Calculated properties

GeMg3S4 [I-42m] | HSE06 | computed lowest direct bandgap 2.789 eV
stannite Cu2ZnGeS4 [I-42m], +2.4% uniaxial strain along [001] | PBEsol | computed lowest direct bandgap 0.379 eV [experimental value: unstrained Cu2ZnGeS4 (stannite, I-42m): band gap 2.25 eV (300 K, direct)]